First-principles data

We ran harmonic transition-state theory on optB88-vdW//rev-vdW-DF2 on the step H<sub>2</sub>* + Br* → HBr* + H* on the (110) surface of tetragonal MoSi<sub>2</sub>, Mo/Si-terminated (remark: the same calculation in rev-vdW-DF2 missed its lab check on barriers) and found that its log10 of the site-normalized forward rate constant in s⁻¹ at unit coverages, 200 °C is -1.8, its log10 of the site-normalized forward rate constant in s⁻¹ at unit coverages, 300 °C is 0.6, its log10 of the site-normalized forward rate constant in s⁻¹ at unit coverages, 400 °C is 2.4 and its log10 of the reverse reaction rate per site in s⁻¹ at unit coverages and 300 °C is 12.0.
We ran ωB97M-V//r2SCAN+rVV10 on the reaction B(C2H5)3(g) + H* → B(C2H5)2* + C2H6(g) (exchange with a surface group; the molecule's C atom bonds to the surface group's H atom, and the rest of the molecule stays on the surface) at a surface Ga atom on H-covered GaN(0001) (H on three top atoms in four, 1.05 nm² cell) (remark: not checked against measurements; a lower path may exist) and found that its forward reaction barrier from the adsorbed state is 1.95 eV, its relative energy of the transition state (zero = separated reactants) is 1.16 eV, its activation energy of the reverse reaction starting from the adsorbed products is 1.50 eV and its maximum uphill energy along the full pathway through desorption, from any state to any later one is 1.95 eV.
We ran DFT (r2SCAN) on an In atom (bonded to 5 O; to 6 O without the defect; 2.44 Å from the defect) at an O vacancy (charge +2; the missing O was bonded to 3 In; nearest metals In at 2.2 Å, In at 2.4 Å, In at 2.7 Å, Zn at 2.9 Å and In at 3.4 Å) in amorphous In-Zn-O with In:Zn = 5:1 (remark: such values missed their lab check, which had only other elements; a learned potential made the glass) and found that its quadrupole coupling constant C_Q of ¹¹⁵In is -299 MHz and its EFG asymmetry parameter η is 0.68.
We ran hybrid DFT (HSE06) on the Ge–Fe complex (Ge<sub>Si</sub>–Fe<sub>i</sub>) in diamond cubic elemental silicon (Fd-3m, no. 227) (net spin 3 μB at charge +1 and 2 μB at charge 0) (remark: the pair isn't bound at some charges; from an extrapolated curve; such barriers missed their lab check, and real ones can be far lower) and found that its classical activation energy for hole capture at charge 0, from the CC diagram is 1.24 eV.
When the gas-phase ligand exchange Ir(hfac)(CO)2 + SiH3N(CH3)2 → Ir(N(CH3)2)(CO)2 + SiH3OC(CF3)(CHC(CF3)(O)) (hfac: hexafluoroacetylacetonate) is calculated with ωB97M-V//ωB97X-D3(BJ), the Eckart tunnelling factor κ at 100 °C for the highest TS is 1, the Eckart tunnelling factor κ at 200 °C for the highest TS is 1, the Eckart tunnelling factor κ at 300 °C for the highest TS is 1 and the Eckart tunnelling factor κ at 400 °C for the highest TS is 1.
We ran DFT (r2SCAN) on an O atom (bonded to 1 In and 3 Zn; 2.82 Å from the defect) at an O vacancy with one H 4.2 Å away (charge -1; as H on metal; the missing O was bonded to 1 In and 3 Zn; the metals nearest to the vacant site are Ga at 1.5 Å, In at 1.8 Å, Zn at 2.5 Å, Zn at 2.6 Å and Zn at 3.3 Å) in a-InGaZnO (In:Ga:Zn = 1:1:4) (remark: such values missed their lab check; a learned potential made the glass; metals trap two of the electrons, and in HSE06 such forms are almost never as stable as charge +1) and found that its NQCC C_Q for ¹⁷O is -1.98 MHz and its EFG asymmetry parameter η is 0.89.
We ran TASK on r2SCAN geometries on ZnO (P63mc) with Ti on 1.39% of the Zn sites (5.9×10²⁰ cm⁻³) (periodic array of neutral dopants, at the undoped r2SCAN lattice, no spin-orbit coupling) (remark: not checked against measurements; the Fermi level is uncertain) and found that its E<sub>F</sub> − E<sub>C</sub> is 1.117 eV.
We ran HSE06 ΔSCF on r2SCAN geometries on As on Si's site next to Mg on Si's site in 4H-SiC (P63mc) (4H polytype, charge -1, on the Si site with 4 C at 1.88 to 1.89 Å, atom: C with 2 Si at 1.83 to 1.84 Å, 1 As at 1.85 Å and 1 Mg at 2.09 Å, 1.8 Å from the defect) (remark: such values missed their lab check) and found that its C 1s XPS chemical shift vs. the equivalent site in the defect-free crystal is -0.81 eV and its C 1s core-level shift with respect to the site-averaged pristine bulk value is -0.83 eV.
We ran transition-state theory on r2SCAN+rVV10 on the reaction AsH3(g) → AsH2* + H* (dissociative adsorption; AsH2 goes to the Ge atom and H to the Sn atom) at the two atoms of one dimer (bare Ge and bare Sn) on H/Ge(001)-(2×1), H-covered everywhere but the reaction site (2.56 nm² cell) (remark: this method missed its lab check on barriers; a lower path may exist) and found that its log10 of the number of barrier crossings per second per free site from the gas at 1 Torr, 300 °C is 2.1, its log10 of the number of barrier crossings per second per free site from the gas at 1 Torr, 400 °C is 2.1, its log10 of the number of barrier crossings per second per free site from the gas at 1 Torr, 500 °C is 2.1, its log₁₀ of the first-order rate constant for reaction from the adsorbed state, in s⁻¹, at 300 °C is 6.1, its log₁₀ of the first-order rate constant for reaction from the adsorbed state, in s⁻¹, at 400 °C is 7.0 and its log₁₀ of the first-order rate constant for reaction from the adsorbed state, in s⁻¹, at 500 °C is 7.7.
We ran PBEsol on HSE06 geometries on the Cd–Cd complex (Cd<sub>Ga</sub>–Cd<sub>Ga</sub>) in 3C-gallium monophosphide (charge -1, spin 1/2, about C2v symmetry, nucleus: P with 4 Ga at 2.36 to 2.37 Å, 7.72 Å from the atom with the most spin, mean of 2 alike) (remark: the isotropic part lacks core polarization; in a test radical the isotropic part was over 25% off the all-electron value) and found that its ³¹P Fermi contact hyperfine constant is 13.8 MHz and its ³¹P anisotropic hyperfine coupling constant b (A∥ = a + 2b) is 11.6 MHz.
We ran RPBE//r2SCAN+rVV10 on the reaction YBr3* → Y vacancy + YBr3(g) at a top Y atom (originally bonded to 8 F) on YF<sub>3</sub> surface with (010) orientation (1.66 nm² cell) (remark: not checked against measurements) and found that its energy cost of releasing the etch product from the surface into the gas phase is 2.57 eV.
We ran DFT (r2SCAN) on interstitial H in a non-crystalline In-Sn-Zn mixed oxide (In:Sn:Zn = 3:1:2 by moles of metal) (charge -1, with H bonded to Zn at 1.79 Å, In at 1.80 Å, and 2.46 Å from the nearest O) (remark: a learned potential made the glass; this method's wavenumbers just missed their lab check) and found that its highest hydrogen mode frequency, harmonic is 1544 1/cm and its net charge on H by Bader partitioning is -0.42 e.